DFT results

Calculations on an In atom (bonded to 6 O; 3.17 Å from the defect) at interstitial H (charge -1; as H on metal; nearest metals In at 1.9 Å, In at 2.3 Å, Ga at 3.0 Å, Ga at 3.1 Å and In at 3.2 Å) in In-Ga-O in the amorphous phase (In:Ga at. ratio 2:1) with LAK on r²SCAN geometries (remark: such values missed their lab check, which had only other elements; a learned potential made the glass; usually not the lowest form at this charge) yield a ¹¹⁵In quadrupolar coupling constant C_Q of 203 MHz.
Calculations on an In atom (bonded to 6 O at 2.11 to 2.47 Å) in amorphous In-Ga-Zn oxide (In:Ga:Zn = 4:1:1) (defect-free, quenched sample 7) with LAK on r²SCAN geometries (remark: such values missed their lab check, which had only other elements; a learned potential made the glass) yield a ¹¹⁵In quadrupolar coupling constant C_Q of 169 MHz.
Calculations on an In atom (bonded to 5 O; 3.31 Å from the defect) at an O vacancy (charge +2; the missing O was bonded to 2 In and 2 Zn; nearest metals Zn at 2.1 Å, In at 2.2 Å, In at 2.3 Å, Zn at 2.4 Å and Zn at 3.2 Å) in amorphous oxide with a metal composition of In:Ga:Zn = 5:1:6 with DFT-r2SCAN (remark: such values missed their lab check, which had only other elements; a learned potential made the glass) yield a ¹¹⁵In quadrupolar coupling constant C_Q of -100 MHz and an asymmetry parameter η of the electric field gradient tensor of 0.59.
With LAK on r²SCAN geometries, we obtain for an In atom (bonded to 6 O; 3.84 Å from the defect) at an O vacancy with one H 2.0 Å away (charge -1; as H on metal; the missing O was bonded to 3 In and 1 Zn; the metals nearest to the vacant site are Zn at 1.5 Å, In at 2.0 Å, In at 2.3 Å, In at 2.8 Å and In at 3.0 Å) in In-Zn-O in the amorphous phase (In:Zn at. ratio 1:1) (remark: such values missed their lab check, which had only other elements; a learned potential made the glass; it may ionize in a larger cell; metals trap two of the electrons, and in HSE06 such forms are almost never as stable as charge +1) a ¹¹⁵In quadrupolar coupling constant C_Q of 239 MHz.
Calculations on an In atom (bonded to 5 O; to 6 O without the defect; 2.77 Å from the defect) at an O vacancy holding one H (charge -1; as H on metal; the missing O was bonded to 2 In and 2 Ga; nearest metals Ga at 1.6 Å, In at 2.1 Å, Ga at 2.2 Å, In at 2.8 Å and Zn at 3.4 Å) in amorphous oxide with a metal composition of In:Ga:Zn = 3:2:1 with DFT-r2SCAN (remark: such values missed their lab check, which had only other elements; a learned potential made the glass; it may ionize in a larger cell; metals trap two of the electrons, and in HSE06 such forms are almost never as stable as charge +1) yield a ¹¹⁵In quadrupolar coupling constant C_Q of 274 MHz and an asymmetry parameter η of the electric field gradient tensor of 0.11.
Calculations on an In atom (bonded to 6 O; 3.37 Å from the defect) at interstitial H (charge -1; as H on metal; nearest metals Zn at 1.8 Å, In at 2.0 Å, Zn at 2.8 Å, Zn at 3.0 Å and In at 3.0 Å) in In-Zn-O in the amorphous phase (In:Zn at. ratio 1:2) with HSE06 on r²SCAN geometries (remark: such values missed their lab check, which had only other elements; a learned potential made the glass; usually not the lowest form at this charge) yield a ¹¹⁵In quadrupolar coupling constant C_Q of 203 MHz.
With DFT-r2SCAN, we obtain for an In atom (bonded to 5 O; to 6 O without the defect; 2.31 Å from the defect) at an O vacancy (charge +2; the missing O was bonded to 3 In; nearest metals In at 2.3 Å, In at 2.4 Å, In at 3.3 Å, In at 3.4 Å and In at 4.0 Å) in am-In$_2$O$_3$ (remark: such values missed their lab check, which had only other elements; a learned potential made the glass; includes a lasting rearrangement of the glass; the sign means little, as η is near 1) a ¹¹⁵In quadrupolar coupling constant C_Q of 215 MHz and an asymmetry parameter η of the electric field gradient tensor of 0.96.
With DFT-r2SCAN, we obtain for an In atom (bonded to 6 O; 3.05 Å from the defect) at an O vacancy holding one H (charge -1; as H on metal; the missing O was bonded to 3 In and 1 Ga; nearest metals Ga at 1.6 Å, In at 1.8 Å, In at 2.3 Å, In at 2.7 Å and In at 3.4 Å) in amorphous oxide with a metal composition of In:Ga:Zn = 3:1:1 (remark: such values missed their lab check, which had only other elements; a learned potential made the glass; metals trap two of the electrons, and in HSE06 such forms are almost never as stable as charge +1) a ¹¹⁵In quadrupolar coupling constant C_Q of -345 MHz and an asymmetry parameter η of the electric field gradient tensor of 0.18.
Calculations on an In atom (bonded to 5 O; to 6 O without the defect; 2.45 Å from the defect) at an O vacancy (charge 0; the missing O was bonded to 3 In and 1 Ga; nearest metals In at 1.5 Å, Ga at 1.8 Å, In at 2.3 Å, In at 2.4 Å and Zn at 3.0 Å) in amorphous In-Ga-Zn oxide (In:Ga:Zn = 3:1:2) with HSE06 on r²SCAN geometries (remark: such values missed their lab check, which had only other elements; a learned potential made the glass; it may ionize in a larger cell) yield a ¹¹⁵In quadrupolar coupling constant C_Q of -133 MHz.
Calculations on an In atom (bonded to 6 O at 2.09 to 2.36 Å) in In-Ga-O in the amorphous phase (In:Ga at. ratio 1:2) (defect-free, quenched sample 8) with r²SCAN with semicore states (remark: such values missed their lab check, which had only other elements; a learned potential made the glass) yield a ¹¹⁵In quadrupolar coupling constant C_Q of -185 MHz.
With r²SCAN with semicore states, we obtain for an In atom (bonded to 5 O at 2.07 to 2.24 Å) in amorphous oxide with a metal composition of In:Ga:Zn = 2:3:1 (defect-free, quenched sample 4) (remark: such values missed their lab check, which had only other elements; a learned potential made the glass) a ¹¹⁵In quadrupolar coupling constant C_Q of 364 MHz.
Calculations on an In atom (bonded to 5 O and 1 H; to 5 O without the defect; 1.91 Å from the defect) at interstitial H (charge -1; as H on metal; nearest metals Zn at 1.9 Å, In at 1.9 Å, Zn at 2.2 Å, Zn at 2.5 Å and Zn at 3.2 Å) in amorphous oxide with a metal composition of In:Ga:Zn = 1:1:4 with LAK on r²SCAN geometries (remark: such values missed their lab check, which had only other elements; a learned potential made the glass; usually not the lowest form at this charge; includes a lasting rearrangement of the glass) yield a ¹¹⁵In quadrupolar coupling constant C_Q of 284 MHz.
Calculations on an In atom (neighbours O at 2.07, 2.12, 2.15 and 2.16 Å; H at 1.89 Å; nearest metal In at 3.30 Å; 1.9 Å from the defect) at an O vacancy holding one H (charge -1; as H on metal; the missing O was bonded to 3 In and 1 Ga; nearest metals In at 1.8 Å, Ga at 1.9 Å, In at 2.4 Å, In at 2.8 Å and In at 3.4 Å) in amorphous oxide with a metal composition of In:Ga:Zn = 10:1:1 with DFT-r2SCAN (remark: such values missed their lab check, which had only other elements; a learned potential made the glass; it may ionize in a larger cell; metals trap two of the electrons, and in HSE06 such forms are almost never as stable as charge +1; the sign means little, as η is near 1) yield a ¹¹⁵In quadrupolar coupling constant C_Q of -231 MHz and an asymmetry parameter η of the electric field gradient tensor of 0.94.
Calculations on an In atom (bonded to 7 O; 2.98 Å from the defect) at an O vacancy holding one H (charge -1; as H on metal; the missing O was bonded to 3 In and 1 Zn; nearest metals In at 1.8 Å, In at 2.1 Å, Zn at 2.2 Å, In at 2.3 Å and Ga at 3.2 Å) in amorphous oxide with a metal composition of In:Ga:Zn = 2:1:1 with LAK on r²SCAN geometries (remark: such values missed their lab check, which had only other elements; a learned potential made the glass; it may ionize in a larger cell; metals trap two of the electrons, and in HSE06 such forms are almost never as stable as charge +1; the sign means little, as η is near 1) yield a ¹¹⁵In quadrupolar coupling constant C_Q of -238 MHz.
Calculations on an In atom (bonded to 6 O; 2.48 Å from the defect) at interstitial H (charge +1; as a hydroxyl; nearest metals In at 2.5 Å, Zn at 2.5 Å, Zn at 2.5 Å, Ga at 2.8 Å and Zn at 3.1 Å) in am-InGaZnO$_4$ with HSE06 on r²SCAN geometries (remark: such values missed their lab check, which had only other elements; a learned potential made the glass) yield a ¹¹⁵In quadrupolar coupling constant C_Q of 268 MHz.
Calculations on an In atom (bonded to 6 O; 3.01 Å from the defect) at interstitial H (charge +1; as a hydroxyl; nearest metals Ga at 2.5 Å, Ga at 2.5 Å, Zn at 2.9 Å, In at 3.0 Å and In at 4.0 Å) in amorphous oxide with a metal composition of In:Ga:Zn = 1:2:1 with DFT-r2SCAN (remark: such values missed their lab check, which had only other elements; a learned potential made the glass; includes a lasting rearrangement of the glass) yield a ¹¹⁵In quadrupolar coupling constant C_Q of 217 MHz and an asymmetry parameter η of the electric field gradient tensor of 0.73.
With DFT-r2SCAN, we obtain for an In atom (bonded to 5 O; 3.33 Å from the defect) at an O vacancy (charge +2; the missing O was bonded to 2 In, 1 Ga and 1 Zn; nearest metals Zn at 2.0 Å, Ga at 2.5 Å, In at 2.6 Å, In at 2.7 Å and Ga at 2.8 Å) in amorphous oxide with a metal composition of In:Ga:Zn = 2:1:2 (remark: such values missed their lab check, which had only other elements; a learned potential made the glass) a ¹¹⁵In quadrupolar coupling constant C_Q of 132 MHz and an asymmetry parameter η of the electric field gradient tensor of 0.38.
With DFT-r2SCAN, we obtain for an In atom (bonded to 6 O; 3.12 Å from the defect) at an O vacancy (charge 0; the missing O was bonded to 1 In and 2 Zn; nearest metals Zn at 1.6 Å, Zn at 1.6 Å, In at 1.8 Å, In at 3.1 Å and In at 3.6 Å) in amorphous In-Zn oxide (In:Zn = 5:1) (remark: such values missed their lab check, which had only other elements; a learned potential made the glass) a ¹¹⁵In quadrupolar coupling constant C_Q of -262 MHz and an asymmetry parameter η of the electric field gradient tensor of 0.59.
With HSE06 on r²SCAN geometries, we obtain for an In atom (bonded to 6 O; 2.56 Å from the defect) at interstitial H (charge -1; as a hydroxyl; nearest metals In at 2.4 Å, Ga at 2.6 Å, In at 2.6 Å, In at 2.7 Å and In at 2.8 Å) in In-Ga-O in the amorphous phase (In:Ga at. ratio 3:1) (remark: such values missed their lab check, which had only other elements; a learned potential made the glass; it may ionize in a larger cell; metals trap two of the electrons, and in HSE06 such forms are almost never as stable as charge +1) a ¹¹⁵In quadrupolar coupling constant C_Q of 118 MHz.
With HSE06 on r²SCAN geometries, we obtain for an In atom (bonded to 4 O; 3.31 Å from the defect) at an O vacancy (charge +2; the missing O was bonded to 2 In and 2 Zn; nearest metals In at 2.2 Å, Zn at 2.2 Å, In at 2.4 Å, Zn at 2.5 Å and Zn at 3.2 Å) in In-Zn-O in the amorphous phase (In:Zn at. ratio 1:5) (remark: such values missed their lab check, which had only other elements; a learned potential made the glass; the structure isn't a minimum in HSE06; the sign means little, as η is near 1) a ¹¹⁵In quadrupolar coupling constant C_Q of 180 MHz.
With LAK on r²SCAN geometries, we obtain for an In atom (bonded to 6 O; 2.87 Å from the defect) at interstitial H (charge -1; as a hydroxyl; nearest metals Ga at 2.5 Å, Zn at 2.5 Å, Zn at 2.6 Å, Ga at 2.7 Å and In at 2.9 Å) in amorphous oxide with a metal composition of In:Ga:Zn = 1:3:2 (remark: such values missed their lab check, which had only other elements; a learned potential made the glass; metals trap two of the electrons, and in HSE06 such forms are almost never as stable as charge +1; includes a lasting rearrangement of the glass) a ¹¹⁵In quadrupolar coupling constant C_Q of 230 MHz.
With LAK on r²SCAN geometries, we obtain for an In atom (with a share of the trapped electrons; neighbours O at 2.19, 2.22, 2.32 and 2.33 Å; nearest metal Ga at 2.78 Å; 2.63 Å from the defect) at interstitial H (charge -1; as a hydroxyl; nearest metals Ga at 2.4 Å, In at 2.6 Å, Ga at 2.7 Å, Ga at 2.9 Å and Ga at 2.9 Å) in In-Ga-O in the amorphous phase (In:Ga at. ratio 1:5) (remark: such values missed their lab check, which had only other elements; a learned potential made the glass; metals trap two of the electrons, and in HSE06 such forms are almost never as stable as charge +1) a ¹¹⁵In quadrupolar coupling constant C_Q of -359 MHz and an asymmetry parameter η of the electric field gradient tensor of 0.66.
Calculations on an In atom (bonded to 6 O at 2.14 to 2.42 Å) in amorphous In-Zn oxide (In:Zn = 2:1) (defect-free, quenched sample 8) with LAK on r²SCAN geometries (remark: such values missed their lab check, which had only other elements; a learned potential made the glass) yield a ¹¹⁵In quadrupolar coupling constant C_Q of 211 MHz.
Calculations on an In atom (bonded to 5 O and 1 H; to 6 O without the defect; 2.02 Å from the defect) at an O vacancy with one H 3.2 Å away (charge -1; as H on metal; the missing O was bonded to 3 In and 1 Ga; the metals nearest to the vacant site are Ga at 1.7 Å, In at 1.8 Å, In at 2.5 Å, Ga at 3.6 Å and Ga at 3.7 Å) in In-Ga-O in the amorphous phase (In:Ga at. ratio 1:1) with DFT-r2SCAN (remark: such values missed their lab check, which had only other elements; a learned potential made the glass; metals trap two of the electrons, and in HSE06 such forms are almost never as stable as charge +1) yield a ¹¹⁵In quadrupolar coupling constant C_Q of -256 MHz and an asymmetry parameter η of the electric field gradient tensor of 0.88.
Calculations on an In atom (bonded to 6 O; 3.61 Å from the defect) at an O vacancy (charge +2; the missing O was bonded to 1 Ga and 3 Zn; nearest metals Zn at 1.7 Å, Ga at 2.3 Å, Ga at 2.6 Å, Zn at 2.8 Å and Zn at 2.8 Å) in amorphous oxide with a metal composition of In:Ga:Zn = 1:3:6 with DFT-r2SCAN (remark: such values missed their lab check, which had only other elements; a learned potential made the glass; includes a lasting rearrangement of the glass) yield a ¹¹⁵In quadrupolar coupling constant C_Q of 234 MHz and an asymmetry parameter η of the electric field gradient tensor of 0.52.
With LAK on r²SCAN geometries, we obtain for an In atom (neighbours O at 2.06, 2.11, 2.24, 2.26 and 2.44 Å; H at 1.86 Å; nearest metal Zn at 3.13 Å; 1.86 Å from the defect) at an O vacancy holding two H (charge +2; as one H on metal and a hydroxyl; the missing O was bonded to 2 In and 2 Zn; nearest metals In at 1.9 Å, Zn at 2.1 Å, Zn at 2.2 Å, In at 2.6 Å and Zn at 3.7 Å) in amorphous oxide with a metal composition of In:Ga:Zn = 5:1:3 (remark: such values missed their lab check, which had only other elements; a learned potential made the glass) a ¹¹⁵In quadrupolar coupling constant C_Q of 285 MHz and an asymmetry parameter η of the electric field gradient tensor of 0.87.
Calculations on an In atom (bonded to 5 O; to 6 O without the defect; 3.90 Å from the defect) at an O vacancy holding one H (charge -1; as H on metal; the missing O was bonded to 1 In, 2 Ga and 1 Zn; nearest metals Ga at 1.7 Å, Zn at 2.1 Å, In at 2.3 Å, Ga at 2.6 Å and Ga at 3.4 Å) in amorphous oxide with a metal composition of In:Ga:Zn = 1:4:1 with DFT-r2SCAN (remark: such values missed their lab check, which had only other elements; a learned potential made the glass; metals trap two of the electrons, and in HSE06 such forms are almost never as stable as charge +1; includes a lasting rearrangement of the glass) yield a ¹¹⁵In quadrupolar coupling constant C_Q of -249 MHz and an asymmetry parameter η of the electric field gradient tensor of 0.67.